Computed values

- aluminum vanadium oxide AlV2O4 (Fd-3m), started as Fd-3m: r2SCAN meta-GGA formation energy -2.81 eV per atom
- CdSnN2 (cadmium tin nitride) (R3m): PET-OMAD-S (machine-learned potential) shear modulus (Hill average) 38.55 GPa, Young's modulus (Hill average) 104.1 GPa, elastic constant C11 176.3 GPa, elastic constant C12 89.81 GPa, elastic constant C13 77.43 GPa, elastic constant C33 201.3 GPa
- ZnSnS2 (Pm): MACE-MPA-0 (machine-learned potential) (remark: without LO-TO splitting) highest zone-center phonon frequency 282 cm⁻¹
- HgP4 (P21/c): DFT-LDA volume 20.3 Å³ per atom